DFT results

Formula  Symmetry  Theory  Remark  Excess enthalpy over a mechanical mixture of P63/mmc InGaO3 and P63/mmc AlGaO3 [meV/atom]
trigonal ordered Al0.5In0.5GaO3  P-3m1, #164  MACE-MPA-0 (machine-learned potential)  doubtful: the cell and its end members may not have kept one structure  32.97